Calculated properties

Calculations on a Bi<sub>C</sub> center in cubic diamond (C) (neutral, 1 unpaired electron, 1e20 defects/cm³) with PBEsol (partly with r2SCAN force constants) + T-matrix and Boltzmann transport (remark: the same calculation in r2SCAN missed its lab check; leaves out scattering by the defect's spin or reorientation; from a small supercell, whose images affect the defect strongly) yield a κ<sub>L</sub> (300 K, boundary MFP 20 nm) of 61.9 W m-1 K-1, a κ<sub>L</sub> (300 K, boundary MFP 100 nm) of 159 W m-1 K-1 and a κ<sub>L</sub> (300 K, boundary MFP 1000 nm) of 276 W m-1 K-1.